Computed values

An H on metal at interstitial H (charge -1) in amorphous mixed oxide of indium, gallium and zinc in the atomic proportions 3:1:1 was studied in LAK on r2SCAN geometries (remark: such values missed their lab check, which had only other elements; a learned potential made the glass; some sites aren't minima in HSE06; some sites include a lasting rearrangement of the glass; most sites probably have a lower form), where its site-averaged ²H NMR quadrupolar coupling magnitude C_Q (32 sites) equals 0.056 MHz, its smallest absolute ²H quadrupole coupling constant C_Q among 32 sites equals 0.028 MHz, its max abs(C_Q) for ²H over 32 sites equals 0.107 MHz, its standard deviation (1σ) of the magnitude of the ²H quadrupolar coupling constant C_Q over 32 sites equals 0.017 MHz, its ⟨abs(C_Q)⟩ of ²H over 14 sites bonded to 2 In equals 0.047 MHz and its ²H quadrupole coupling constant magnitude C_Q averaged over the 4 sites where the ²H bonds to 1 In and 1 Ga equals 0.073 MHz. gaseous SiFCl2Br (name: bromodichlorofluorosilane) was studied in binary-encounter-Bethe (BEB) theory on G0W0 levels//ωB97X-D3(BJ) (remark: not checked against measurements), where its total cross section for ionization by electron impact at 12 eV equals 0.0682 Å², its total cross section for ionization by electron impact at 15 eV equals 1.45 Å², its total cross section for ionization by electron impact at 20 eV equals 4.60 Å², its total cross section for ionization by electron impact at 30 eV equals 9.12 Å², its total cross section for ionization by electron impact at 50 eV equals 12.8 Å² and its total cross section for ionization by electron impact at 70 eV equals 13.6 Å².